{"compound": "orthorhombic Ba3TeO4Cl2", "space_group": "Amm2, No. 38", "method": "r2SCAN", "E_f [eV atom⁻¹]": -2.53}
{"compound": "tetragonal LaNiRhSnP", "space_group": "P4/nmm, No. 129", "method": "r2SCAN", "elastic tensor component C11 [GPa]": 202, "elastic tensor component C12 [GPa]": 83.6, "elastic tensor component C13 [GPa]": 104, "elastic tensor component C33 [GPa]": 204, "elastic tensor component C44 [GPa]": 83.6, "elastic tensor component C66 [GPa]": 88.3}
{"compound": "hexagonal BaNi2In9", "space_group": "P6/mmm, No. 191", "method": "r2SCAN", "E_f [eV atom⁻¹]": -0.27}
{"compound": "triclinic C7H12ClNO6", "space_group": "P-1, No. 2", "method": "r²SCAN+rVV10 shifted to the HSE06 gap", "static index of refraction (electronic only)": 1.74, "high-frequency relative permittivity": 3.01, "n at 589 nm": 1.78, "birefringence Δn at long wavelengths": 0.373, "589 nm birefringence": 0.438, "Abbe no.": 20}
{"compound": "orthorhombic Sc6RhGa5", "space_group": "Cmmm, No. 65", "method": "r2SCAN", "shear modulus [GPa]": 38.5, "E [GPa]": 101, "Poisson ratio (ν)": 0.32, "volumetric mass density [g cm⁻³]": 5.45, "bulk modulus [GPa]": 92.1, "universal anisotropy index A^U": 2.5}
{"compound": "tetragonal Zr2RuPd", "space_group": "P4/mmm, No. 123", "method": "r2SCAN", "mean Bader basin volume V_Bader of Zr [Å^3]": 13.8, "mean Bader basin volume V_Bader of Ru [Å^3]": 22.1, "mean Bader basin volume V_Bader of Pd [Å^3]": 22.1}
{"compound": "tetragonal EuPb", "space_group": "P4/mmm, No. 123", "method": "r2SCAN", "remark": "metallic, and in good metals electrons carry most of the heat", "K/G": 1.61, "speed of longitudinal sound waves [km/s]": 2.73, "transverse sound velocity [km/s]": 1.59, "average sound velocity [km/s]": 1.76, "Debye temperature [K]": 167, "amorphous limit of the lattice thermal conductivity [W/(m·K)]": 0.33}
{"compound": "SrAu6Ga", "space_group": "R-3m", "method": "r2SCAN", "magnitude of C_Q(Ga) [MHz]": 65.5, "highest pure quadrupole resonance frequency of gallium [MHz]": 32.8}
{"compound": "monoclinic K2Ho2PaS6", "space_group": "C2/m, No. 12", "method": "r²SCAN+rVV10", "electron effective mass [m_e]": 1.40}
{"compound": "monoclinic C14H9BrN2O2", "space_group": "P21, No. 4", "method": "r²SCAN+rVV10", "H–O nearest-neighbor distance [Å]": 0.99, "C–H nearest-neighbor distance [Å]": 1.08, "C–N nearest-neighbor distance [Å]": 1.31, "C–O nearest-neighbor distance [Å]": 1.34, "nearest-neighbour spacing d(C–C) [Å]": 1.38, "C–Br nearest-neighbor distance [Å]": 1.90}
{"compound": "orthorhombic BaZnGa2Si", "space_group": "Imm2, No. 44", "method": "r2SCAN", "K_0 [GPa]": 60}
{"compound": "triclinic KCu7S4", "space_group": "P1, No. 1", "method": "r²SCAN shifted to the HSE06 gap", "refractive index n at 39° from [100] (λ = 589 nm)": 3.20, "refractive index at 589 nm in a direction 26° from the b axis": 3.22, "n (λ = 589 nm, E at 39° to c)": 3.36}